Simulation summary

Calculations on Au₂BaI₂O₄Sr₃ (space group Cm) with MACE-MPA-0 (machine-learned potential) yield a shear modulus (Hill average) of 13.09 GPa, a Young's modulus (Hill average) of 35.42 GPa, a highest zone-centre vibration of the computed cell of 516.7 cm⁻¹, an energy of mixing from Ba2AuO2I and Sr2AuO2I in the R-3m structure of 6.032 meV/atom, a Poisson's ratio (Hill average) of 0.353 and a longitudinal speed of sound in a polycrystal of 3.157 km/s.
With PET-OMAD-S (machine-learned potential), we obtain for CuInY₂ (space group P4/mmm) a shear modulus (Hill average) of 29.18 GPa, a Young's modulus (Hill average) of 76.03 GPa, an elastic constant C11 of 89.18 GPa, an elastic constant C12 of 48.11 GPa, an elastic constant C13 of 53.65 GPa and an elastic constant C33 of 89.03 GPa.
Calculations on Ga4In2PSb5 (space group P3m1) with DFT (PBEsol) yield a shear modulus (Hill average) of 25.72 GPa, a Young's modulus (Hill average) of 65.75 GPa, an elastic constant C11 of 84.88 GPa, an elastic constant C12 of 32.54 GPa, an elastic constant C13 of 27.35 GPa and an elastic constant C33 of 100.8 GPa.
With PET-MAD-S 1.6 (machine-learned potential), we obtain for Br₄Cl₂CsHfLi (space group C2) a shear modulus (Hill average) of 5.35 GPa, a Young's modulus (Hill average) of 14.08 GPa, a Poisson's ratio (Hill average) of 0.315, a longitudinal speed of sound in a polycrystal of 2.317 km/s, a transverse speed of sound in a polycrystal of 1.204 km/s and an elastic Debye temperature of 122.2 K.